At the HSE06 level, hexagonal HgCoS2 (space group P6_3/mmc, no. 194) (fixed AuCoS2 cell) shows a theoretical band gap of 0.0 eV.
At the GW (G0W0 from HSE06) level, tetragonal GeTe2 (germanium ditelluride) (space group P4_12_12, no. 92) shows a theoretical band gap of 1.3 eV. Measurements on GeTe2 (phase not stated) find an optical gap of 0.81 eV (film, annealed at 160 °C, partly crystallised, Tauc plot).